Simulation summary

Compound, System, Theory, Remark, Result
C_O with added H near the a-Al2O3/a-InGa3Zn2O8 interface, 1.8 Å into the amorphous InGa3Zn2O8 from interface 1, DFT-r2SCAN, one site in one model; one charge is only metastable; the glass itself may hold the carrier; includes a wider rearrangement of the stack; the same calculation in HSE06 missed its lab check, defect level (0/-1) above EV of a-InGa3Zn2O8 1.73 eV
C_O with added H near the a-HfO2/a-InGa3Zn2O8 interface, 1.9 Å into the amorphous InGa3Zn2O8 from interface 1, TASK, one site in one model; one charge is only metastable; the glass itself may hold the carrier; the same calculation in HSE06 missed its lab check, defect level (+1/0) above EV of a-InGa3Zn2O8 2.72 eV